Computed values

Q: What does HSE06 on r2SCAN geometries give for an O atom (of a hydroxyl; neighbours Ga at 1.90 Å (which has 4 O), In at 2.30 Å (6 O); H at 0.971 Å; 0.97 Å from the defect) at interstitial H (charge -1; as a hydroxyl; nearest metals Ga at 2.4 Å, In at 2.6 Å, In at 2.6 Å, Zn at 3.0 Å and Ga at 3.2 Å) in amorphous InGaZnO4 (cooled at 270 K/ps) (remark: such values missed their lab check; a learned potential made the glass; it may ionize in a larger cell; metals trap two of the electrons, and in HSE06 such forms are almost never as stable as charge +1; includes a lasting rearrangement of the glass)?
A: The ¹⁷O quadrupole coupling constant (C_Q) is -6.17 MHz and the η (EFG) is 0.83.